Simulation summary

| Crystal | Space group | System | Theory | Mean distance to the nearest neighbour [Å] | Distance between the film's outermost nuclei [Å] | Shortest distance between two atoms [Å] |
|---|---|---|---|---|---|---|
| tetragonal ordered Cd0.5Zn0.5S | I-42d, No. 122 | (110) face, slab thickness = 6.0 Å | DFT-HSE06 | 2.335 | 4.441 | 2.257 |
| monoclinic SiC (silicon carbide) | Cm, No. 8 | (010) face, slab thickness = 4.4 Å | DFT-PBEsol | 1.762 | 4.122 | 1.536 |
| tetragonal AcOBr (actinium oxybromide) | P4/nmm, No. 129 | (100) face, slab thickness = 6.4 Å | DFT-HSE06 | 2.714 | 4.423 | 2.352 |
| hexagonal Ir2B3 | P63/mmc, No. 194 | (10-10) face, slab thickness = 8.0 Å | DFT-r2SCAN | 2.049 | 6.043 | 1.886 |